Calculated properties

When fcc Rh Σ5 (001) twist grain boundary containing P (0.72 nm² per solute atom) is calculated with RPBE (remark: the same calculation in r2SCAN missed its lab check), the lowest segregation energy, referenced to a substitutional site in bulk Rh (negative values favour segregation) is -1.29 eV.